At the TPSS level, Bi incorporated on the Sn sublattice (Bi_Sn) in rhombohedral Rb2Sn2O3 (No. 166) (x_Bi = 12.5%) (remark: doubtful) shows a total magnetic moment per cell of 0.410 μB and a maximum spin magnetic moment on a single atom of 0.107 μB.
According to PBEsol, Nb incorporated on the Se sublattice (Nb_Se) in triclinic Na2H4NiSe2O10 (No. 2) (1/4 substitution) has a total magnetic moment per cell of 3 μB and a maximum spin magnetic moment on a single atom of 1.589 μB.
According to r2SCAN, the (110) facet of cubic Nb3Rh (No. 225) (6.8 Å thick) has a workfunction of 4.50 eV.
At the r2SCAN level, the (11-20) facet of trigonal BaZrPd2Sb2 (No. 164) (6.8 Å thick) shows a surface formation energy of 0.87 J m⁻².
According to r2SCAN, the (010) facet of monoclinic MnCu2Zn6 (No. 12) (7.6 Å thick) (remark: not the ground state) has a theoretical band gap Eg of 0.00 eV.
At the HSE06 level, the (001) facet of tetragonal Co8Ga (No. 139) (7.0 Å thick) (remark: doubtful: the cells may be in different spin or electronic states, so their differences needn't come from the stated change) shows a density of electronic states g(E) within roughly 0.2 eV on either side of the Fermi level of 0.172 states/eV per atom, an electron spin polarization in an energy window around EF of 37.75 % and a maximum spin magnetic moment on a single atom of 2.079 μB.
At the r2SCAN+rVV10 level, a neutral Li interstitial (Li_i) in trigonal BaMnS2O8 (No. 150) (relative to the pure elements, supercell of 36 atoms) (remark: doubtful: it includes the strain energy of another functional's geometry) shows a ΔEf of 0.86 eV.
At the HSE06 level, rhombohedral NaGdSe2 (No. 166) shows a net magnetic moment μ of 1.75 Bohr magnetons per atom.
At the r2SCAN+rVV10 level, neutral antisite Cr on the Ir sublattice (Cr_Ir) (site 2 of 2) in hexagonal TiCrIr6 (No. 187) (24-atom host supercell) shows an electron spin polarization in an energy window around EF of 12.33 % and a maximum spin magnetic moment on a single atom of 2.552 μB.
At the r2SCAN+D3(BJ)-ATM level, In incorporated on the Ge sublattice (In_Ge) in rhombohedral MgLa2GeO6 (No. 148) (1/4 substitution) shows a substitutional energy of 3.65 eV.
According to r2SCAN, Ag incorporated on the Pd sublattice (Ag_Pd) in trigonal Zr3PtPd2Zn3 (No. 157) (1/6 substitution) has a cell length a of 7.158 Å, a c lattice constant of 3.544 Å, a doped-site bond distance d_avg, averaged over the 9 nearest neighbours of 2.812 Å and an atomic volume change ΔΩ/Ω0 of 0.670 %.
According to HSE06, Ti3Zn2N (P4132) has a density of electronic states g(E) within roughly 0.4 eV on either side of the Fermi level of 0.721 states/eV per atom.
According to HSE06, Sn incorporated on the Ir sublattice (Sn_Ir) in hexagonal IrAl3 (No. 194) (x_Sn = 25%) has a density of electronic states g(E) within roughly 0.4 eV on either side of the Fermi level of 0.156 states/eV per atom.
At the HSE06 level, the (100) surface of LaRhNiSnSb (P4/nmm) (6.6 Å film) shows a theoretical band gap Eg of 0.00 eV.
At the HSE06+D3 level, orthorhombic InGaTe5 (No. 36) shows an atomic volume of 34.1 Å^3/atom.
At the HSE06 level, trigonal Ru4IrCo5 (No. 156) (remark: doubtful: the cell isn't fully relaxed) shows a formation energy from the elements of -0.03 eV/atom.